| Compound | Symmetry | Method | Mean distance from the I site to its 3 nearest neighbours [Å] |
|---|---|---|---|
| C6H8I2N2Ni | P2/c | r²SCAN+rVV10 | 2.665 |